Simulation summary

We ran RPBE on rescaled r²SCAN geometries on an interstitial sulfur atom (S$_{\mathrm{i}}$) in PtAl$_{2}$ [Fm$\bar{3}$m] (most stable site, S replaces Pt and kicks it off its lattice site, S bonded to 8 Al, displaced Pt off-lattice, S from H$_{2}$S releasing H$_{2}$) (remark: not checked against measurements; the lowest interstitial has a host atom off its site, which may take a high barrier to reach; in the undisturbed crystal it would dissolve less, bind to vacancies much more strongly and perhaps move faster) and found that its energy of solution ΔE$_{sol}$ (ZPE not included) is 0.42 eV and its energy of dissolution (r2SCAN ZPVE included) is 0.33 eV.
When a Ga atom (bonded to 4 O; 3.00 Å from the defect) at interstitial H (charge -1; as a hydroxyl; nearest metals Ga at 2.4 Å, In at 2.5 Å, In at 2.6 Å, Ga at 2.6 Å and Ga at 2.8 Å) in amorphous In-Ga-O with In:Ga = 1:1 is calculated with r2SCAN meta-GGA (remark: such values missed their lab check; a learned potential made the glass; it may ionize in a larger cell; metals trap two of the electrons, and in HSE06 such forms are almost never as stable as charge +1; includes a lasting rearrangement of the glass), the ⁷¹Ga quadrupole coupling constant (C_Q) is 25.5 MHz and the asymmetry parameter η of the electric field gradient tensor is 0.55.